Calculated properties

When Ba3HfO5 (space group P4/ncc) is calculated with r²SCAN, the total magnetic moment per atom is 0.00 μB/atom.